Calculated properties

## PaCrBi2O6 [No. 1]
r²SCAN+U results
highest spin moment in any atom-centred sphere: 2.62 μB

## Pt2PdCo2 [No. 12]
r2SCAN results
C46: 8.0 GPa

## Ti3Ac2K2O10 [No. 139]
r2SCAN results
first-order pressure coefficient of the electronic gap: -5.9 meV/GPa
calculated dE_g/d ln V: 0.65 eV
calculated volume deformation potential of the minimum direct band gap: 0.58 eV
inverse volume compressibility: 111 GPa

## Zn8PtRh2 [No. 71]
r2SCAN results
free-carrier plasma energy without interband screening: 5.35 eV
unscreened plasma energy (minimum over polarisation directions): 3.85 eV
first (lowest) plasmon energy: 13.80 eV
Q_LSP (−ε′/ε″) at 633 nm: 0.22
solar energy absorption of an opaque layer: 37 %
luminous transmittance T_lum for a 10 nm thin film: 28 %

## InCuY2S4 [No. 63]
r2SCAN results
first-order pressure coefficient of the electronic gap: -79.7 meV/GPa
calculated dE_g/d ln V: 4.57 eV
calculated volume deformation potential of the minimum direct band gap: 4.08 eV
inverse volume compressibility: 57.3 GPa

## SrB2Se4 [No. 14]
r2SCAN results
ΔE_hull: 20 meV/atom
cohesive energy per atom: 4.28 eV atom⁻¹
theoretical density: 4.51 g/cm3

## C13H13N3O2 [No. 4]
r²SCAN+rVV10 results
density-of-states mass of conduction electrons: 4.3 m_0
effective density of states at the conduction band edge at 300 K: 2.2e+20 cm^-3
energy offset of the second conduction band from the first: 0.09 eV
effective mass (holes): 3.6 m_0
valence band DOS mass: 3.8 m_0
VB effective density of states at 300 K: 1.8e+20 cm^-3

## VGa2Br8 [No. 12]
r²SCAN+U+rVV10 results
C44: 5.6 GPa
C55: 8.3 GPa
C66: 7.2 GPa
C15: -2.8 GPa
C25: 0.6 GPa
C35: 1.0 GPa

## CsSb2F7 [No. 15]
r2SCAN results
energy offset between the first and second valence bands: 0.15 eV

## Mn2Al3 [I4/mmm]
r2SCAN results
highest spin moment in any atom-centred sphere: 3.07 μB

## Al4Ir5Zr [No. 123]
r2SCAN results
total DOS at the Fermi energy calculated with SOC: 0.21 per eV per atom
cohesion energy calculated with SO coupling: 6.20 eV atom⁻¹

## CoSb2O3Cl2 [No. 2]
r²SCAN+U+rVV10 results
electron effective mass: 0.83 m_0

## SnAg2K2Te4 [No. 42]
r²SCAN+rVV10 results
hole effective mass along b: 0.26 m_0
c-axis hole effective mass: 1.1 m_0
hole mass along the a-axis: 2.0 m_0

## IrYGe [No. 189]
r2SCAN results
CIELAB lightness: 70
CIELAB a*: 6
CIELAB b*: 1
chroma C*: 6

## GaYTeO6 [No. 163]
r2SCAN results
electron effective mass: 0.51 m_0

## EuCs2At4 [No. 139]
r²SCAN+rVV10 results
magnetic moment per atom: 0.00 μB/atom